First-principles data

RbAlSi$_2$O$_6$ (No. 9) by PBE0 → PBE0 band gap 7.33 eV
CdSeO3 (Pnma) by PBE0 → PBE0 band gap 5.43 eV
PbLa$_2$S$_4$ (No. 122) by PBE0 → PBE0 band gap 3.45 eV
low-temperature orthorhombic ammonia borane (borazane) by PBE0 → PBE0 band gap 8.18 eV
RbGaGe$_2$O$_6$ (No. 43) by PBE0 → PBE0 band gap 5.85 eV
LaBN2 (P21) by PBE0 → PBE0 band gap 3.63 eV
Ca$_2$(O$_2$)F$_2$ (No. 164) by PBE0 → PBE0 band gap 6.28 eV
CsAc(CO$_3$)$_2$ (No. 15) by PBE0 → PBE0 band gap 7.19 eV
TlVTeO5 (Cc) by PBE0 → PBE0 band gap 4.21 eV
mercury(I) sulfate (No. 13) by PBE0 → PBE0 band gap 3.81 eV
Li2AgFeF6 (R3) by PBE0 → PBE0 band gap 4.43 eV
Ac$_2$MgZrO$_6$ (No. 14) by PBE0 → PBE0 band gap 5.72 eV